DFT results

the reaction Ni(CH3C(O)CHC(CH2)O)* → Ni* + CH3C(O)CHC(CH2)O* on Ni/Si-terminated NiSi(010) (axes b < a < c); optB88-vdW//rev-vdW-DF2 (remark: the same calculation in rev-vdW-DF2 missed its lab check); reaction barrier measured from the adsorbed reactant 0.19 eV